Calculated properties

Ca4Zr3TaN8 in R-3m by DFT-r2SCAN → G-modulus 141 GPa, elastic modulus 337 GPa, Poisson ratio 0.20, crystallographic density Dx 5.85 g/cm³, bulk modulus under hydrostatic loading 185 GPa, universal anisotropic index 0.05